First-principles data

formula  symmetry  method  result
ZrHf3O  No. 12  r2SCAN  logarithmic mean energy of the phonons that couple in r2SCAN 14.8 meV; product of λ and the phonons' mean square energy in r2SCAN 124 meV²
In2Zr5N3  R-3m  r2SCAN  logarithmic mean energy of the phonons that couple in r2SCAN 23.5 meV; London penetration depth without defects in r2SCAN 86 nm; coherence length without defects in r2SCAN 213 nm; spread of the superconducting gap over the Fermi surface in r2SCAN 78 %; product of λ and the phonons' mean square energy in r2SCAN 511 meV²
MoNb2Ti3  No. 11  r2SCAN  logarithmic mean energy of the phonons that couple in r2SCAN 16.1 meV; London penetration depth without defects in r2SCAN 74 nm; coherence length without defects in r2SCAN 32 nm; spread of the superconducting gap over the Fermi surface in r2SCAN 27 %; product of λ and the phonons' mean square energy in r2SCAN 276 meV²
Ru7B3  No. 186  r2SCAN  logarithmic mean energy of the phonons that couple in r2SCAN 19.4 meV; London penetration depth without defects in r2SCAN 101 nm; coherence length without defects in r2SCAN 10 nm; spread of the superconducting gap over the Fermi surface in r2SCAN 13 %; product of λ and the phonons' mean square energy in r2SCAN 595 meV²
Zr4CN3  No. 166  r2SCAN  logarithmic mean energy of the phonons that couple in r2SCAN 31.6 meV; London penetration depth without defects in r2SCAN 37 nm; coherence length without defects in r2SCAN 92 nm; spread of the superconducting gap over the Fermi surface in r2SCAN 50 %; product of λ and the phonons' mean square energy in r2SCAN 1116 meV²
Mo2BC  Cmcm  r2SCAN  logarithmic mean energy of the phonons that couple in r2SCAN 14.7 meV; London penetration depth without defects in r2SCAN 57 nm; coherence length without defects in r2SCAN 36 nm; spread of the superconducting gap over the Fermi surface in r2SCAN 160 %; product of λ and the phonons' mean square energy in r2SCAN 769 meV²
Sc2AsSe  No. 166  r2SCAN  logarithmic mean energy of the phonons that couple in r2SCAN 21.4 meV; product of λ and the phonons' mean square energy in r2SCAN 152 meV²
La2Te  No. 139  r2SCAN  logarithmic mean energy of the phonons that couple in r2SCAN 9.3 meV; London penetration depth without defects in r2SCAN 74 nm; coherence length without defects in r2SCAN 128 nm; spread of the superconducting gap over the Fermi surface in r2SCAN 160 %; product of λ and the phonons' mean square energy in r2SCAN 71 meV²
Au2HgIn2Sn  P-4m2  r2SCAN  logarithmic mean energy of the phonons that couple in r2SCAN 7.1 meV; London penetration depth without defects in r2SCAN 39 nm; coherence length without defects in r2SCAN 2278 nm; product of λ and the phonons' mean square energy in r2SCAN 44 meV²
In7Ba2Ge  No. 99  r2SCAN  logarithmic mean energy of the phonons that couple in r2SCAN 6.7 meV; London penetration depth without defects in r2SCAN 62 nm; coherence length without defects in r2SCAN 1112 nm; product of λ and the phonons' mean square energy in r2SCAN 49 meV²
Pd3YS4  No. 223  r2SCAN  logarithmic mean energy of the phonons that couple in r2SCAN 13.2 meV; London penetration depth without defects in r2SCAN 98 nm; coherence length without defects in r2SCAN 105 nm; spread of the superconducting gap over the Fermi surface in r2SCAN 39 %; product of λ and the phonons' mean square energy in r2SCAN 242 meV²
Th3Cs2Te6  No. 12  r2SCAN  logarithmic mean energy of the phonons that couple in r2SCAN 4.5 meV; London penetration depth without defects in r2SCAN 138 nm; coherence length without defects in r2SCAN 68 nm; spread of the superconducting gap over the Fermi surface in r2SCAN 36 %; product of λ and the phonons' mean square energy in r2SCAN 44 meV²
Nb2HfC3  No. 164  r2SCAN  logarithmic mean energy of the phonons that couple in r2SCAN 28.3 meV; London penetration depth without defects in r2SCAN 48 nm; coherence length without defects in r2SCAN 80 nm; spread of the superconducting gap over the Fermi surface in r2SCAN 19 %; product of λ and the phonons' mean square energy in r2SCAN 1185 meV²
CaTi3N4  R-3m  r2SCAN  logarithmic mean energy of the phonons that couple in r2SCAN 28.5 meV; London penetration depth without defects in r2SCAN 66 nm; coherence length without defects in r2SCAN 102 nm; spread of the superconducting gap over the Fermi surface in r2SCAN 71 %; product of λ and the phonons' mean square energy in r2SCAN 856 meV²
NiAs-type PdTe  -  r2SCAN  logarithmic mean energy of the phonons that couple in r2SCAN 9.4 meV; London penetration depth without defects in r2SCAN 48 nm; coherence length without defects in r2SCAN 75 nm; spread of the superconducting gap over the Fermi surface in r2SCAN 34 %; product of λ and the phonons' mean square energy in r2SCAN 111 meV²
cubic ZrN  -  r2SCAN  logarithmic mean energy of the phonons that couple in r2SCAN 29.4 meV; London penetration depth without defects in r2SCAN 30 nm; coherence length without defects in r2SCAN 56 nm; spread of the superconducting gap over the Fermi surface in r2SCAN 46 %; product of λ and the phonons' mean square energy in r2SCAN 1221 meV²
Cu4Ba3Sb4  No. 12  r2SCAN  logarithmic mean energy of the phonons that couple in r2SCAN 6.6 meV; product of λ and the phonons' mean square energy in r2SCAN 26 meV²
NaCl-type ScC  -  r2SCAN  logarithmic mean energy of the phonons that couple in r2SCAN 39.8 meV; London penetration depth without defects in r2SCAN 35 nm; coherence length without defects in r2SCAN 75 nm; spread of the superconducting gap over the Fermi surface in r2SCAN 57 %; product of λ and the phonons' mean square energy in r2SCAN 1172 meV²
La2PtGe  Amm2  r2SCAN  logarithmic mean energy of the phonons that couple in r2SCAN 9.3 meV; product of λ and the phonons' mean square energy in r2SCAN 41 meV²
Hf4N3  No. 166  r2SCAN  logarithmic mean energy of the phonons that couple in r2SCAN 25.6 meV; London penetration depth without defects in r2SCAN 58 nm; coherence length without defects in r2SCAN 178 nm; spread of the superconducting gap over the Fermi surface in r2SCAN 67 %; product of λ and the phonons' mean square energy in r2SCAN 792 meV²
PtNaGe3  No. 107  r2SCAN  logarithmic mean energy of the phonons that couple in r2SCAN 8.7 meV; London penetration depth without defects in r2SCAN 56 nm; coherence length without defects in r2SCAN 94 nm; spread of the superconducting gap over the Fermi surface in r2SCAN 24 %; product of λ and the phonons' mean square energy in r2SCAN 153 meV²
Y4ThN5  I4/m  r2SCAN  logarithmic mean energy of the phonons that couple in r2SCAN 36.5 meV; product of λ and the phonons' mean square energy in r2SCAN 470 meV²
YCoGa3Ge  Cmcm  r2SCAN  logarithmic mean energy of the phonons that couple in r2SCAN 14.3 meV; product of λ and the phonons' mean square energy in r2SCAN 99 meV²
Ti4HfN4  No. 12  r2SCAN  logarithmic mean energy of the phonons that couple in r2SCAN 31.2 meV; London penetration depth without defects in r2SCAN 75 nm; coherence length without defects in r2SCAN 25 nm; spread of the superconducting gap over the Fermi surface in r2SCAN 61 %; product of λ and the phonons' mean square energy in r2SCAN 1177 meV²
Cu3Zn4Ga  P-6m2  r2SCAN  logarithmic mean energy of the phonons that couple in r2SCAN 15.2 meV; product of λ and the phonons' mean square energy 84 meV²
Sn4P3  No. 166  r2SCAN  logarithmic mean energy of the phonons that couple in r2SCAN 15.7 meV; London penetration depth without defects in r2SCAN 50 nm; coherence length without defects in r2SCAN 1535 nm; product of λ and the phonons' mean square energy in r2SCAN 181 meV²
GaHf2Sb3  No. 115  r2SCAN  logarithmic mean energy of the phonons that couple in r2SCAN 13.3 meV; London penetration depth without defects in r2SCAN 57 nm; coherence length without defects in r2SCAN 1541 nm; product of λ and the phonons' mean square energy in r2SCAN 91 meV²
Al7Sr2Ge  No. 99  r2SCAN  logarithmic mean energy of the phonons that couple in r2SCAN 15.7 meV; London penetration depth without defects in r2SCAN 51 nm; coherence length without defects in r2SCAN 835 nm; product of λ and the phonons' mean square energy in r2SCAN 230 meV²
Sn4As3  R-3m  r2SCAN  logarithmic mean energy of the phonons that couple in r2SCAN 11.5 meV; London penetration depth without defects in r2SCAN 48 nm; coherence length without defects in r2SCAN 1252 nm; product of λ and the phonons' mean square energy in r2SCAN 90 meV²
Al2CuIr  No. 67  r2SCAN  logarithmic mean energy of the phonons that couple in r2SCAN 19.7 meV; product of λ and the phonons' mean square energy in r2SCAN 140 meV²
Nb3Te2  No. 139  r2SCAN  logarithmic mean energy of the phonons that couple in r2SCAN 14.1 meV; London penetration depth without defects in r2SCAN 59 nm; coherence length without defects in r2SCAN 384 nm; spread of the superconducting gap over the Fermi surface in r2SCAN 80 %; product of λ and the phonons' mean square energy in r2SCAN 152 meV²
Hf2CBi  No. 194  r2SCAN  logarithmic mean energy of the phonons that couple in r2SCAN 11.4 meV; London penetration depth without defects in r2SCAN 43 nm; coherence length without defects in r2SCAN 614 nm; spread of the superconducting gap over the Fermi surface in r2SCAN 65 %; product of λ and the phonons' mean square energy in r2SCAN 256 meV²